Crystal & Symmetry & Case & Functional & Calculated band-gap energy [eV] & experiment \\
\hline
RbBiSTe & R3m & - & evGW@r²SCAN & 2.27 & - \\
ScNi4Cd & F-43m & at the lattice parameters of ScNi4Zn & HISS & 0.00 & - \\
MgBe2P2 & P-3m1 & - & DFT-r2SCAN & 1.06 & - \\
L12 Au3Cu & - & (110) biaxial strain, ε_∥ = +2%, ε_⊥ = 0 & DFT-HSE06 & 0.00 & unstrained Au3Cu (ordered L1_2, Pm-3m): band gap = 0 eV (metallic, no gap) \\
TlRbSe & F-43m & at the lattice parameters of CsRbSe & DFT-PBEsol & 1.38 & - \\
ordered Mg2Ge0.5Si0.5O4 & P3m1 & at the lattice parameters of Mg4SnSiO8 & RS-DDH & 7.16 & - \\
LuAgO2 & P63/mmc & - & DD-r²SCANH+SOC & 4.16 & - \\
Ta2ZrWC2 & P3m1 & at the lattice parameters of Ta2NbWC2 & MS-B86bl & 0.00 & - \\